{"compound": "MnGeF6", "space_group": "P21/c, monoclinic", "method": "r2SCAN+U", "shear modulus [GPa]": 25.6, "Young's modulus of elasticity [GPa]": 57.3, "Poisson ratio": 0.12, "D_calc [g cm⁻³]": 3.81, "bulk modulus of elasticity [GPa]": 23.9, "AU": 3.4}
{"compound": "Ca2Pt intermetallic", "space_group": "P-62m, hexagonal", "method": "r2SCAN meta-GGA", "shear modulus [GPa]": 20.9, "Young's modulus of elasticity [GPa]": 55.2, "Poisson ratio": 0.32, "D_calc [g cm⁻³]": 5.92, "bulk modulus of elasticity [GPa]": 51.0, "AU": 0.44}